BiLaCaTe [R3m] by DFT-HSE06 → calculated electronic band gap 0.71 eV